Q: What does r2SCAN+rVV10 give for the reaction Si-C + CH3OH → Si-OCH3 + H-C of one molecule with one Si-C bond in hydrogenated amorphous SiCN with 39 atomic percent hydrogen (simulated as Si36N22C28H54) (for one 1.96 Å Si–C bond selected for low transition-state energy, attacked Si coordinated by 1 N and 3 C, leaving C by 1 H and 3 Si, at 102°, 111° and 121° to the breaking bond) (remark: the glass is a bond-switching model)?
A: The zero-point vibrational energy correction for the pre-reactive complex with respect to the separated molecule and glass is 0.07 eV, the zero-point energy correction to the transition-state energy relative to the free gas and the empty glass is 0.04 eV and the reaction-energy zero-point correction ΔZPE (free gas and pristine glass as reference) is 0.10 eV.

Task: estimate the r2SCAN+rVV10 result for the reaction Si-CH3 + H2O → Si-OH + CH4 of one molecule with one Si-CH3 bond in p-OSG (SiCOH) with 2 CH3 per 3 Si (cell composition Si27C18O45H54) (for one 1.84 Å Si–C bond selected for low transition-state energy, attacked Si coordinated by 3 O and 1 C, leaving C by 3 H and 1 Si, at 110°, 111° and 111° to the breaking bond) (remark: the glass is a bond-switching model; includes a lasting rearrangement of the glass).
Answer: zero-point vibrational energy correction for the pre-reactive complex with respect to the separated molecule and glass 0.07 eV, zero-point energy correction to the transition-state energy relative to the free gas and the empty glass -0.03 eV and vibrational zero-point term in the reaction energy (starting from the free molecule and the gas-free glass, ending with the by-product as free gas) 0.03 eV